DFT results

[r²SCAN+rVV10] amorphous SiO₂ surface with an OH density of 4.1 nm⁻², (tert-butyl)phosphine adsorbed, in-plane cell area 1.45 nm² (remark: one patch of a glass that a learned potential made; the slab has a lower form): shortest phosphorus–hydrogen distance, from the molecule to the surface = 2.24 Å, total Bader charge of the adsorbed molecule = 0.10 e
[DFT (r2SCAN)] Os (P6₃/mmc, no. 194): incompressibility = 427 GPa [measured: bulk modulus = 395 GPa (hexagonal, helium pressure medium, high-pressure X-ray diffraction)]
[harmonic transition-state theory on r²SCAN+rVV10//rev-vdW-DF2] the reaction RhH(CO)2* → RhH(CO)* + CO* on Rh(111) (remark: the same calculation in rev-vdW-DF2 missed its lab check on barriers; the slab's lower magnetic state isn't used): 200 °C forward rate constant, log10(k/s⁻¹) = 9.8, 300 °C forward rate constant, log10(k/s⁻¹) = 10.4, 400 °C forward rate constant, log10(k/s⁻¹) = 10.8, log10 of the reverse reaction rate per site in s⁻¹ at unit coverages and 300 °C = 10.3
[HSE06 on r²SCAN geometries] amorphous InGaZnO₄ (a-InGaZnO₄), O atom (bonded to 1 In and 2 Ga; 3.90 Å from the defect) at an O vacancy (charge +2; the missing O was bonded to 1 In, 2 Ga and 1 Zn; nearest metals In at 2.3 Å, Zn at 2.3 Å, Ga at 2.4 Å, Ga at 2.7 Å and Ga at 2.9 Å) (remark: such values missed their lab check; a learned potential made the glass; includes a lasting rearrangement of the glass): ¹⁷O quadrupolar coupling constant C_Q = 5.72 MHz
[DFT-PBEsol] Mn substituting for Sc at the Σ5 (310)[001] symmetric tilt grain boundary in L1_2-Al₃Sc, A = 1.06 nm² per solute (remark: not checked against measurements): Rice-Wang change in cleavage work per impurity atom (negative when embrittling), impurity left in place on cleavage = 0.23 eV
[scalar-relativistic r²SCAN] neutral Si atom interacting with a neutral Br atom in vacuum, lowest-energy spin-unrestricted solution found: number of unpaired electrons (nα − nβ) at r = 1.8 Å = 1, number of unpaired electrons (nα − nβ) at r = 2 Å = 1
[DD-PBE0 on HSE06 geometries] beta-Si₃N₄ (P6₃/m, no. 176), silicon-site iron, charge +1, spin 5/2, about Cs symmetry, nucleus: Si with 4 N at 1.72 to 1.74 Å, 3.1 Å from the atom with the most spin, mean of 2 alike (remark: a state with opposed spins is lower; not HSE06's ground state): spin density integrated over the atom's Voronoi cell = 0.014 electrons
[PBE0-D3(BJ)//ωB97X-D3(BJ)] gas-phase dissociative electron attachment e⁻ + Al(vinyl) → Al⁻ + C2H3 (remark: not checked against measurements): 0 K thermochemical threshold energy = 2.79 eV
[transition-state theory on ωB97M-V//r²SCAN+rVV10] Si(100)-(2×1) with H-Si-Si-H surface dimers (one H per dimer atom), reaction GeH4 → GeH3* + H* (opening one of the surface's Si-Si bonds), supercell area 1.18 nm², p_gas = 10 Pa (remark: r2SCAN+rVV10 missed its lab check on sticking probabilities): Arrhenius activation energy of the reaction from the adsorbed state at 250 °C = 2.62 eV, lg(k/s⁻¹) for the reaction starting from the adsorbed state, 250 °C = -12.7, log10 of the back-reaction rate constant in s⁻¹ at 250 °C = -13.6, log10 of the fraction of impinging molecules that react at 250 °C = -25.3
[RPBE-D3//r²SCAN+rVV10] aniline adsorbed on bare monoclinic ZrO2(-111), adsorbed as the whole molecule, 0.75 per square nanometre: adsorption energy (negative if bound) = -1.48 eV
[transition-state theory on r²SCAN+rVV10] amorphous Al₂O₃ surface with an OH density of 7.2 nm⁻², MoOF4 adsorbed on a full inhibitor layer of (dimethylamino)trimethylsilane (bound by SiMe3(NMe2) + H* → SiC3H9* + C2H7N; 2.7 per nm²), supercell area 1.11 nm², p_gas = 10 Pa (remark: not checked against measurements; one patch of a glass that a learned potential made; the slab has a lower form; with estimated vibrations): lg θeq for molecular adsorption at 400 °C, with no reactions considered = -7.2
[CCSD(T)//ωB97X-D3(BJ)] gas-phase ion-pair dissociation e⁻ + SiHClBrI → SiHBrI⁺ + Cl⁻ + e⁻ (remark: not checked against measurements): 0 K thermochemical threshold energy = 8.47 eV
[r²SCAN ΔSCF on r²SCAN+rVV10 geometries] bare Mo(110), C atom (in C4H10Ga; bonded to 3 H and C; C-C 1.53 Å) of reacted GaEt3 (split into C4H10Ga (on Mo) and C2H5 (on Mo)), coverage 0.89 per nm² (remark: not checked against measurements; other products may be lower; a charge-transfer final state, so the main line may lie higher): C 1s XPS chemical shift from C bound to 3 H and one C in gas-phase Ga(C2H5)3, with the work function of the surface before adsorption added = -1.01 eV, final-state (screening) part of the C 1s shift (relative to C bonded to 3 H and C in gaseous GaEt3, after adding the adsorbate-free surface's work function) = -1.82 eV
[PBEsol in Quantum ESPRESSO on r²SCAN+rVV10 geometries] wurtzite-phase ZnO(0001) layer between two gold (111) contacts held at the same potential, 8-cation-layer film, fcc Au electrodes strained to the film's lattice, monodomain, sharp interfaces (remark: the same calculation in HSE06 missed its lab check; an electrode reconstructed; carriers spilled into the film in r2SCAN+rVV10, so barriers and fields reflect a pinned band edge, not the interface): conduction-band offset from the electrode Fermi level (P away from the interface) = 0.22 eV, electron barrier Φe at the interface with positive bound polarization charge = -0.24 eV, Schottky barrier for holes ΦBp (P away from the contact) = 0.57 eV, hole barrier height for polarization directed toward the interface = 1.03 eV
[r²SCAN+rVV10] monolayer MoS2, with one top S in 16 missing, etch step CCl4(g) → CCl3 (near the surface, with no covalent bond to it) + Cl (on 3 Mo) (CCl4 breaking its C-Cl bond), 1.40 nm² slab cell (remark: the path was followed in a higher electronic state): ZPVE correction to ΔE_rxn (product relative to separated reactants) = -0.01 eV
[r²SCAN+rVV10] pristine AlN(101̄0), N atom (bonded to 3 H, and to Al of the surface; donating an H bond to N) of intact adsorbed NH3, coverage 1.08 × 10¹⁴ cm⁻²: length of the shortest nitrogen–hydrogen bond = 1.02 Å, d_max(N–H) = 1.06 Å, length of the N-Al bond to the substrate = 1.99 Å, H-to-acceptor separation in the H bond donated to nitrogen = 1.86 Å, height relative to the topmost heavy atom of the surface before adsorption = 1.7 Å